Task: estimate the HISS result for substitutional Ag on the Mg site in Ru2Sc3Mg (space group P4/mmm) (with 11.1% silver).
Answer: density of electronic states g(E) within roughly 0.4 eV on either side of the Fermi level 0.470 states/eV per atom

Task: estimate the r2SCAN result for a (010)-oriented surface of FeZr2Si2 (space group C2/m) (t_film = 3.9 Å).
Answer: average nearest-neighbor distance 2.403 Å, distance between the top and bottom atomic planes of the slab 2.521 Å and minimum interatomic distance 2.269 Å

Task: estimate the PET-OMAD-S (machine-learned potential) result for Al substituting for Ga in GaPSe3Te (space group P1) (1 in 6).
Answer: ΔE_sub -0.47 eV

Task: estimate the HSE06 result for Cd3S2O (space group Cc).
Answer: D_calc 5.255 g/cc, average nearest-neighbor distance 2.320 Å, a-axis length 11.89 Å, lattice constant b 6.955 Å, lattice parameter c 7.468 Å and conventional-cell β 121.3 degrees

Q: What does rMS-RPBEl give for the (0001) surface of Ca3InN3 (space group P63/m) (10.0 Å film) (remark: doubtful: it includes the strain energy of another functional's geometry)?
A: The specific surface energy is 0.45 J/m2.

Q: What does r2SCAN-L give for Ir3HfCa2 (space group P6_3/mmc)?
A: The density of electronic states g(E) within roughly 0.4 eV on either side of the Fermi level is 0.636 states/eV per atom.

Task: estimate the r2SCAN+rVV10 result for substitutional Sn on the Al site in AlGaNiRu (space group Pmmm) (with 12.5% tin).
Answer: density of electronic states g(E) within roughly 0.4 eV on either side of the Fermi level 0.341 states/eV per atom

Task: estimate the PBEsol result for a (010)-oriented surface of BiAsS3 (space group Pnma) (t_film = 5.7 Å).
Answer: specific surface energy 0.44 J/m2

Task: estimate the optB88-vdW result for a (101)-oriented surface of Ti2Ge (space group P4/nmm) (t_film = 9.7 Å).
Answer: density of electronic states g(E) within roughly 0.2 eV on either side of the Fermi level 1.303 states/eV per atom

Task: estimate the r2SCAN result for a neutral S vacancy in GaS (space group Pnnm) (64 atoms per supercell).
Answer: computed largest gap near EF 1.504 eV and computed occupied-unoccupied gap 1.504 eV
Experimentally, undoped GaS (phase not stated) has a band gap of 2.5 eV (indirect, bulk).

Task: estimate the r2SCAN result for Zn3NiPt (space group C2/c).
Answer: cell volume per atom 13.1 Å³/atom

Task: estimate the r2SCAN+rVV10 result for Al2GaInN4 (space group P-42c).
Answer: computed largest gap near EF 2.549 eV and computed occupied-unoccupied gap 2.549 eV

Task: estimate the r2SCAN result for a (110)-oriented surface of Cu3Ag2 (space group P4/nmm) (t_film = 8.1 Å).
Answer: average nearest-neighbor distance 2.549 Å, distance between the top and bottom atomic planes of the slab 6.179 Å and minimum interatomic distance 2.384 Å

Task: estimate the HSE06 result for the (100) surface of Ag2In2Sn (space group P4/mbm) (16.4 Å film) (remark: doubtful: it includes the strain energy of another functional's geometry).
Answer: specific surface energy 0.44 J/m2

Task: estimate the HSE06 result for substitutional Nb on the Ti site in anti-rutile Ti2N (1 in every 16 substituted).
Answer: density of electronic states g(E) within roughly 0.4 eV on either side of the Fermi level 0.344 states/eV per atom

Task: estimate the LDA result for a (11-20)-oriented surface of Y2SiSe (space group R-3m) (t_film = 6.1 Å).
Answer: work function φ 3.42 eV

Q: What does PBEsol give for PtCoFe4Ni6 (space group P1)?
A: The density of electronic states g(E) within roughly 0.4 eV on either side of the Fermi level is 1.040 states/eV per atom, the spin polarization near the Fermi level is -50.41 %, the largest single-site spin moment (m_max) is 2.652 μ_B and the mixing enthalpy with respect to Cm Ni3Fe2Co and Cm Ni3Fe2Pt is 4.877 meV atom⁻¹.

Task: estimate the PBEsol result for a (10-11)-oriented surface of AuPt2Sr4 (space group R-3m) (t_film = 8.8 Å).
Answer: work function φ 2.59 eV

Q: What does r2SCAN give for a neutral Pb-on-Ba antisite in BaPbO3 (space group Imma) (30-atom cell)?
A: The average outward relaxation of the first-neighbor shell around the defect is -0.169 Å and the max. displacement of host atoms is 0.196 Å.

Q: What does PBEsol give for substitutional Sb in hcp Co (1 in every 36 substituted)?
A: The density of electronic states g(E) within roughly 0.4 eV on either side of the Fermi level is 0.981 states/eV per atom, the spin polarization near the Fermi level is -45.14 % and the largest single-site spin moment (m_max) is 1.674 μ_B.

Task: estimate the r2SCAN result for a (100)-oriented surface of AuZr8 (space group I4/mmm) (t_film = 4.8 Å).
Answer: work function φ 3.35 eV

Task: estimate the PBEsol result for a (11-20) thin film of RhBaTeO6 (thickness: approx. 8 Å, indexing: ordered cell, substitution: S for outermost O).
Answer: average nearest-neighbor distance 2.071 Å, thickness excluding van der Waals radii 8.532 Å and separation between a replacement atom and the closest atom in the rest of the thin film 2.201 Å

Q: What does LDA give for Zn3RuOs2F18 (space group P3)?
A: The largest single-site spin moment (m_max) is 1.955 μ_B.

Task: estimate the r2SCAN+rVV10 result for NiCo2Rb2S4 (space group Fmmm) (remark: doubtful).
Answer: hole conductivity effective mass (directional harmonic mean) 3.067 m₀

Q: What does PBEsol give for Lu4AlGa3C4 (space group Cm)?
A: The formation energy is -0.43 eV per atom.

Task: estimate the PBEsol result for substitutional S on the O site in RhMgSr2O6 (space group R-3) (1 in every 18 substituted) (remark: not the ground state; doubtful: the cell isn't fully relaxed).
Answer: density of electronic states g(E) within roughly 0.4 eV on either side of the Fermi level 0.466 states/eV per atom, spin polarization near the Fermi level 2.82 %, total magnetic moment per cell 2.562 μ_B and largest single-site spin moment (m_max) 1.075 μ_B

Task: estimate the AK13 result for ZnSnGe2O7 (space group C2).
Answer: computed largest gap near EF 3.414 eV and computed occupied-unoccupied gap 3.414 eV

Q: What does PBEsol give for Au5Ag6Cu (space group Immm)?
A: The bulk modulus is 145 GPa.

Task: estimate the PBEsol result for La2NBi (space group P4/nmm).
Answer: density of electronic states g(E) within roughly 0.2 eV on either side of the Fermi level 0.142 states/eV per atom

Q: What does r2SCAN give for substitutional Ag on the Ca site in β-Ca3N2 (1 in every 18 substituted)?
A: The a-axis length is 6.148 Å, the lattice parameter c is 16.50 Å, the average nearest-neighbor distance at the 4-coordinate dopant site is 2.613 Å and the relative variation of the volume per atom is -0.755 %.

Task: estimate the WC result for a neutral Li interstitial defect in Sn2Zn3CdO8 (space group R-3m) (28-atom supercell, referenced to the pure elements) (remark: doubtful: it includes the strain energy of another functional's geometry).
Answer: defect formation energy -0.70 eV

Task: estimate the r2SCAN result for the (010) surface of CuAlSSe (space group Cc) (15.3 Å film).
Answer: E_vac − E_CBM 3.67 eV